Calculations on amorphous TaLaNbHfOx (Ta:La:Nb:Hf = 55:18:16:11) with r2SCAN (remark: a learned potential made the glass) yield a static dielectric constant of 20.4.
Calculations on amorphous ZnGeWOx (Zn:Ge:W = 52:28:20) with r2SCAN (remark: a learned potential made the glass) yield a static dielectric constant of 11.1.
With r2SCAN, we obtain for amorphous SiAlBCaOx (Si:Al:B:Ca = 55:20:15:10) (remark: a learned potential made the glass) a static dielectric constant of 5.71.
Calculations on amorphous Si-Al-O-N (cation ratio Si:Al = 70:30, N/(N+O) = 0.47) with r2SCAN (remark: a learned potential made the glass) yield a static dielectric constant of 7.10.
With r2SCAN, we obtain for amorphous Si52Al48 oxynitride with 30% N (remark: a learned potential made the glass) a static dielectric constant of 7.36.
Calculations on amorphous BSiYOx (B:Si:Y = 42:33:25) with r2SCAN (remark: a learned potential made the glass) yield a static dielectric constant of 7.37.
With r2SCAN, we obtain for amorphous Si₀.₅₀₉C₀.₄₉₁:H (45 at.% H, 2.255 g/cm3) (remark: a learned potential made the glass) a static dielectric constant of 7.10.
Calculations on amorphous titanium lead oxide (Pb/(Ti+Pb) = 0.12) with r2SCAN (remark: a learned potential made the glass) yield a static dielectric constant of 29.4.
With r2SCAN, we obtain for amorphous titanium tellurium oxide (Te/(Ti+Te) = 0.5) (remark: a learned potential made the glass) a static dielectric constant of 22.4.
With r2SCAN, we obtain for amorphous Ge–Si–Se (5 at.% Ge, 33 at.% Si and 62 at.% Se) (remark: a learned potential made the glass) a static dielectric constant of 6.92.
With r2SCAN, we obtain for amorphous Si-La-Ca-O-N (cation ratio Si:La:Ca = 52:38:10, N/(N+O) = 0.2) (remark: a learned potential made the glass) a static dielectric constant of 15.2.
With r2SCAN, we obtain for amorphous La50Ta42Zr8 oxide (remark: a learned potential made the glass) a static dielectric constant of 22.1.
With r2SCAN, we obtain for amorphous Si₀.₄₅₇N₀.₅₄₃:H (30 at.% H, 2.581 g/cm3) (remark: a learned potential made the glass) a static dielectric constant of 7.34.
With r2SCAN, we obtain for amorphous LaTaZrTeOx (La:Ta:Zr:Te = 59:31:5:5) (remark: a learned potential made the glass) a static dielectric constant of 22.9.
With r2SCAN, we obtain for amorphous Si53Al34Y13 oxide (remark: a learned potential made the glass) a static dielectric constant of 6.47.
Calculations on amorphous Zn73W20Si7 oxide with r2SCAN (remark: a learned potential made the glass) yield a static dielectric constant of 14.4.